First-principles data

We ran PBEsol on Cu substituting for In in wolframite-type InVO4 (P2/c) (1 in 4) and found that its substitutional energy is 3.89 eV.
We ran HSE06 on Cu incorporated on the Pd sublattice (14-fold site) in Pd5AuIn3 (No. 193) (1 in 20) and found that its substitutional energy is 0.81 eV.
We ran r2SCAN on Hf incorporated on the La sublattice in double perovskite La2ZnTiO6 (1 in 8) (remark: doubtful: two programs disagree under PBEsol) and found that its substitutional energy is 2.24 eV.
When Hg substituting for Cd (next to 4 S) in CdZn3S3Se (P3m1) (1 in 8) is calculated with SevenNet-l3i5 (machine-learned potential), the substitutional energy is 1.08 eV.
When B incorporated on the Zn sublattice (site 2 of 3) in CdHg2Zn3S6 (No. 156) (1 in 9) is calculated with r2SCAN (remark: doubtful), the substitutional energy is 3.49 eV.
When Nb incorporated on the Hf sublattice in Hf2TiTaN (No. 123) (1 in 12) is calculated with optPBE-vdW (remark: doubtful: it includes the strain energy of another functional's geometry), the substitutional energy is 0.33 eV.
We ran r²SCAN+rVV10 on W incorporated on the Hf sublattice in HfTe5 (No. 63) (1 in 6) and found that its substitutional energy is 3.82 eV.
We ran r2SCAN on In incorporated on the Sn sublattice (site 3 of 3) in Ru5Sn7 (No. 107) (1 in 21) and found that its substitutional energy is 0.17 eV.
We ran r²SCAN+SOC on As incorporated on the Nb sublattice (8-fold site) in Mn5Si3-type Nb5Si3 (1 in 20) and found that its substitutional energy is 2.70 eV.
When Mg substituting for Sn in PtCuZn3Sn2 (P63/mmc) (1 in 12) is calculated with r²SCAN+SOC (remark: doubtful: it includes the strain energy of another functional's geometry), the substitutional energy is -0.83 eV.
When Ge incorporated on the Co sublattice in Co2HfSi2 (No. 139) (1 in 10) is calculated with HSE06, the substitutional energy is 2.63 eV.
We ran r2SCAN on Li incorporated on the Mg sublattice in MgRhCo2C (No. 47) (1 in 6) and found that its substitutional energy is 0.71 eV.